Computed values

r²SCAN+rVV10 run on ZrI3 in P63/mcm finished: reflectivity for light of wavelength 450 nm = 24 %, reflectivity for light of wavelength 550 nm = 18 %, reflectivity for light of wavelength 633 nm = 15 %, reflectivity for light of wavelength 650 nm = 14 %